{"formula": "monoclinic Sc3AsTe2 (10-1) surface", "sg": "C2/m", "xc": "r²SCAN+rVV10", "specific surface energy [J m⁻²]": 0.66}
{"formula": "rhombohedral Sb3Te2 (01-15) surface", "sg": "R-3m", "xc": "DFT-r2SCAN", "WF [eV]": 4.65}
{"formula": "orthorhombic Hg2CaSe2S", "sg": "Cmc21", "xc": "DD-r²SCANH with spin-orbit coupling", "Eg^dir − Eg (DD-r2SCANH) [eV]": 0.13}
{"formula": "tetragonal In3CuP2Te2", "sg": "P-4m2", "xc": "DFT-r2SCAN", "electronic part of the relative permittivity at the r²SCAN level": 11.34}